Within DFT-r2SCAN, Zr4C2SeS [#164] (2 + 2 superlattice) (remark: doubtful: differences from other cells or methods may come from unequal k-meshes, smearings or other settings) is found to have a mean S–neighbor distance (6 nearest neighbors) of 2.698 Å and a mean Se–neighbor distance (6 nearest neighbors) of 2.788 Å.